{"compound": "ordered Rb₀.₅K₁.₅PtC₂", "space_group": "P3̄m1", "method": "r²SCAN+rVV10", "density [g/cm³]": 4.46, "energy above competing phases [meV/atom]": 5, "cohesive energy [eV/atom]": 4.80}
{"compound": "Fe3Co3Si2", "space_group": "P-4m2", "method": "r²SCAN+rVV10", "density [g/cm³]": 7.72, "energy above competing phases [meV/atom]": -18, "cohesive energy [eV/atom]": 5.32, "states at Fermi level [per eV per atom]": 0.19}